At the GGA-PBEsol level, Lu₁₂AsPS₈ in Amm2 shows an electronic DOS in a window of about ±0.4 eV centered on the Fermi energy of 0.505 states/eV per atom.
According to GGA-PBEsol, a (101) slab of VMo₄GeSi₂ in I4/mcm (6.5 Å film) has an electronic DOS in a window of about ±0.2 eV centered on the Fermi energy of 0.817 states/eV per atom.